Computed values

1. interstitial H near the interface of HfO2 on In-terminated InAs(001), 4.7 Å into the amorphous HfO2 from interface 2, the lower cation-terminated (001) face of InAs against HfO2, bonded to 1 O at charge +1, bonded to 2 Hf at charge -1: TASK (remark: one site in one model; one charge is only metastable; the same calculation in HSE06 missed its lab check) (+1/0) charge transition level above the VBM of InAs 3.01 eV, (+1/-1) charge transition level above the VBM of InAs 1.03 eV, (0/-1) charge transition level above the VBM of InAs -0.96 eV